DFT results

Compound  Space group  Functional  Remark  Mixing energy relative to GaN and BN in the F-43m structure [meV atom⁻¹]
GaBN2  P-4m2, #115  MACE-MPA-0+D3(BJ) (machine-learned potential)  doubtful: the cell and its end members may not have kept one structure  326.3